{"formula": "trigonal TlCrVI₆ (thallium chromium vanadium iodide)", "sg": "#149", "case": "(11-20) slab, 3.5 Å thick", "xc": "GGA-PBEsol", "largest on-site spin moment [Bohr magnetons]": 3.619}
{"formula": "orthorhombic Mo₅B₂P", "sg": "#69", "xc": "r²SCAN", "lattice parameter a [Å]": 8.437, "lattice parameter b [Å]": 8.444, "c-axis length [Å]": 11.10}
{"formula": "orthorhombic calcium metastannate", "sg": "#63", "xc": "GGA-PBEsol", "conduction-band effective mass [m_e]": 0.32}
{"formula": "orthorhombic Pd₃Au₄ intermetallic", "sg": "#71", "case": "(010) slab, 9.8 Å thick", "xc": "MACE-MPA-0 (machine-learned potential)", "γ_surf [J/m^2]": 1.3}
{"formula": "trigonal Hf₂CoCu₃Al₂ intermetallic", "sg": "#156", "xc": "r2SCAN+SOC", "electronic density of states near the Fermi level (within about 0.4 eV) [states/eV per atom]": 0.468}
{"formula": "Ni4Ga3Ge", "sg": "R3", "xc": "HISS", "electronic density of states near the Fermi level (within about 0.4 eV) [states/eV per atom]": 0.191}
{"formula": "trigonal Ba₃Sc₂TaO₉ (barium scandium tantalum oxide)", "sg": "#164", "xc": "TM", "electronic density of states near the Fermi level (within about 0.4 eV) [states/eV per atom]": 0.552}
{"formula": "orthorhombic SrTe₂ (strontium telluride)", "sg": "#62", "case": "selenium on the tellurium site (Se_Te) (8-fold site), 12.5% Se doping", "xc": "GW (G₀W₀@r2SCAN)", "calculated largest eigenvalue gap in the neighborhood of the Fermi level [eV]": 0.867, "calculated HOMO-LUMO energy gap ΔEHL [eV]": 0.867}
{"formula": "monoclinic CsRbTl₂I₄ (cesium rubidium thallium iodide)", "sg": "#10", "case": "strontium on the cesium site (Sr_Cs), 1 out of 4", "xc": "r²SCAN", "remark": "doubtful: the moment doesn't fit the electron count, so bands are partly filled on this k-mesh", "total magnetization of the cell [Bohr magnetons]": 0.834, "largest on-site spin moment [Bohr magnetons]": 0.265}
{"formula": "ScZnCrO4", "sg": "Imma", "xc": "SOGGA", "largest on-site spin moment [Bohr magnetons]": 2.666}
{"formula": "orthorhombic AgAsS(001) surface", "sg": "#62", "case": "14.8 Å thick", "xc": "LDA", "remark": "doubtful: it includes the strain energy of another functional's geometry", "γ_surf [J/m^2]": 0.9}
{"formula": "MnGa2O4", "sg": "C2/m", "xc": "GGA-PBEsol", "remark": "not the ground state", "bulk elastic modulus [GPa]": 158}
{"formula": "rhombohedral HgZn₂S₂Se(11-20) surface", "sg": "#160", "case": "3.9 Å thick", "xc": "HSE", "valence band maximum below the vacuum level [eV]": 6.6}
{"formula": "monoclinic Si₄C", "sg": "#12", "xc": "r²SCAN", "electronic density of states near the Fermi level (within about 0.4 eV) [states/eV per atom]": 0.114}
{"formula": "RhPd", "sg": "P3m1", "case": "(11-20) surface, 9.5 Å film", "xc": "GGA-PBEsol", "γ_surf [J/m^2]": 2.3}
{"formula": "monoclinic NbVO₅ (niobium vanadium oxide)", "sg": "#11", "xc": "HSE", "calculated smallest direct gap [eV]": 3.825}
{"formula": "orthorhombic MgYAl₄ intermetallic", "sg": "#71", "case": "(100) slab, 8.9 Å thick", "xc": "r2SCAN+rVV10", "electronic density of states near the Fermi level (within about 0.2 eV) [states/eV per atom]": 0.505}
{"formula": "cubic LaAgZn₂ intermetallic", "sg": "#225", "case": "neutral lanthanum vacancy (V_La), supercell size: 32 atoms", "xc": "HSEsol", "electronic density of states near the Fermi level (within about 0.4 eV) [states/eV per atom]": 0.488}
{"formula": "monoclinic Co₃AgCu₃ intermetallic", "sg": "#8", "xc": "GGA-PBEsol", "electronic density of states near the Fermi level (within about 0.4 eV) [states/eV per atom]": 0.704, "spin polarisation in the vicinity of the Fermi level [%]": -52.63, "largest on-site spin moment [Bohr magnetons]": 1.710}
{"formula": "cubic spinel cadmium indium oxide", "case": "neutral zinc interstitial defect (Znᵢ), 28-atom cell, chemical potentials of the pure elements", "xc": "GGA-PBEsol", "remark": "doubtful", "formation energy [eV]": 2.2}
{"formula": "CaAl2Te4", "sg": "Cccm", "case": "Bi substituting for Te (site 2 of 2), 1 in 16", "xc": "optB86b-vdW", "remark": "doubtful: it includes the strain energy of another functional's geometry", "substitutional energy [eV]": 2.0}
{"formula": "carbon nitride imide (HC₂N₃)", "case": "(110) slab, 3.9 Å thick", "xc": "r²SCAN", "γ_surf [J/m^2]": 0.3}
{"formula": "orthorhombic ordered Sc₀.₆Ga₀.₄N(010) surface", "sg": "#71", "case": "6.7 Å thick", "xc": "r²SCAN", "valence band maximum below the vacuum level [eV]": 4.2}
{"formula": "cubic barium silicide", "case": "arsenic on the silicon site (As_Si), 1 out of 16", "xc": "HSE", "calculated HOMO-LUMO energy gap ΔEHL [eV]": 0.000}